Q: What does r2SCAN give for ScMgSn (space group #139)?
A: The states at Fermi level with spin-orbit coupling is 0.32 per eV per atom.